First-principles data

Within PBEsol, KTlGeCl6 (space group F-43m, cubic) (in the unit cell of CsKGeCl6) is found to have a lowest optical phonon at the zone centre (negative if imaginary) of -25.48 cm⁻¹.

Within PET-OMat-S (machine-learned potential), HfRhPtAl (space group I-4m2, tetragonal) is found to have a lowest optical phonon at the zone centre (negative if imaginary) of 92.95 cm⁻¹.